First-principles data

[PBE] L12 Ni3Mn [Pm-3m]: crystallographic density Dx = 8.466 g/cm^3, avg. NN distance rNN = 2.521 Å, a-axis length = 3.565 Å, mean distance d_avg of the 12 nearest atoms from the Mn site = 2.521 Å [experiment: a = 3.59 Å (L1_2)]
[PBEsol] TaSn [No. 194]: crystallographic density Dx = 9.314 g/cm^3, avg. NN distance rNN = 2.719 Å, a-axis length = 4.763 Å, c lattice constant = 5.438 Å, mean distance d_avg of the 4 nearest atoms from the Ta site = 2.735 Å
[PBEsol] Mg₃GaP [No. 221]: crystallographic density Dx = 2.542 g/cm^3, avg. NN distance rNN = 2.621 Å, a-axis length = 4.840 Å, mean distance d_avg of the 6 nearest atoms from the P site = 2.420 Å
[PBEsol] MoNiP2 [P-3m1]: crystallographic density Dx = 6.850 g/cm^3, avg. NN distance rNN = 2.312 Å, a-axis length = 3.310 Å, c lattice constant = 5.534 Å, mean distance d_avg of the 6 nearest atoms from the Mo site = 2.467 Å